DFT results

- clean (110) face of InSb, neutral Te atom on Sb's site, in-plane supercell area 1.80 nm²: rev-vdW-DF2//r2SCAN+rVV10 (remark: r2SCAN+rVV10 missed its lab check; may include the trapping of the dopant's carrier) E_seg(6→surface), negative = favourable -0.38 eV, subsurface segregation energy from layer 6 to layer 2, negative if favored -0.07 eV, E_seg (layer 6 → layer 3), negative if favorable 0.05 eV, layer-6-to-layer-4 segregation energy, negative values favour segregation 0.01 eV
- clean (110) face of InP, neutral As atom on P's site, in-plane supercell area 1.47 nm²: ωB97M-V//r2SCAN+rVV10 (remark: r2SCAN+rVV10 missed its lab check) E_seg(6→surface), negative = favourable -0.22 eV, subsurface segregation energy from layer 6 to layer 2, negative if favored -0.01 eV, E_seg (layer 6 → layer 3), negative if favorable -0.04 eV, layer-6-to-layer-4 segregation energy, negative values favour segregation 0.00 eV
- clean InP(110), neutral S atom on P's site, 1.47 nm² cell: RPBE//r2SCAN+rVV10 (remark: r2SCAN+rVV10 missed its lab check; may include the trapping of the dopant's carrier) E_seg(6→surface), negative = favourable -0.78 eV, subsurface segregation energy from layer 6 to layer 2, negative if favored -0.39 eV, E_seg (layer 6 → layer 3), negative if favorable -0.20 eV, layer-6-to-layer-4 segregation energy, negative values favour segregation -0.15 eV